{"compound": "Ba5Ta2Nb2O15", "space_group": "P3m1, no. 156", "method": "r2SCAN", "CBM effective mass [m_e]": 1.03}
{"compound": "InTaOBr4", "space_group": "C2, no. 5", "method": "HSE06", "CBM effective mass [m_e]": 0.71}
{"compound": "NaRhS2", "space_group": "P-3m1, no. 164", "method": "r2SCAN", "CBM effective mass [m_e]": 0.40}
{"compound": "CsKPdH4", "space_group": "I-4m2, no. 119", "method": "r²SCAN+D3(BJ)-ATM", "CBM effective mass [m_e]": 0.95}
{"compound": "AlZrTaO6", "space_group": "P4_2nm, no. 102", "method": "PBEsol", "CBM effective mass [m_e]": 1.10}
{"compound": "InGaLu2O6", "space_group": "C2/m", "method": "TM", "CBM effective mass [m_e]": 0.28}
{"compound": "In2SnTeO8", "space_group": "Cmmm, no. 65", "method": "mTASK", "CBM effective mass [m_e]": 0.25}
{"compound": "Pt2SSe2Te", "space_group": "P2_1, no. 4", "system": "nanosheet, 2L", "method": "r²SCAN+rVV10", "CBM effective mass [m_e]": 0.65}
{"compound": "SrO4Cl2", "space_group": "Ccce, no. 68", "system": "nanosheet, 1L nanosheet", "method": "rev-vdW-DF2", "CBM effective mass [m_e]": 0.94}
{"compound": "HfSn2GeO8", "space_group": "Cmmm, no. 65", "method": "WC", "CBM effective mass [m_e]": 0.27}
{"compound": "BeZnSnGeP4", "space_group": "I-4, no. 82", "method": "PBEsol", "remark": "doubtful", "CBM effective mass [m_e]": 0.25}
{"compound": "SrPbSe2", "space_group": "R-3m, no. 166", "method": "PBEsol", "CBM effective mass [m_e]": 0.20}